Computed values

Calculations on SiGe in P3m1 (+0.8% biaxial strain in the (0001) plane) with DFT-PBE yield a strain energy Es of 1.599 meV per atom and an average in-plane stress (tensile positive) of 1.453 GPa.
With DFT-PBEsol, we obtain for ZrTiO4 in I-4m2 (-0.8% biaxial strain in the (001) plane) a strain energy Es of 1.442 meV per atom and an average in-plane stress (tensile positive) of -2.230 GPa.
With PET-OMat-S (machine-learned potential), we obtain for CoWP in Pnma (+1% [010] uniaxial strain) a strain energy Es of 0.778 meV per atom and an applied uniaxial stress (σ > 0 for tension) of 2.044 GPa.
Calculations on Pb2ZrTiO6 in Amm2 (+4.5% biaxial strain in the (001) plane) with DFT-PBEsol yield a strain energy Es of 43.29 meV per atom and an average in-plane stress (tensile positive) of 10.99 GPa.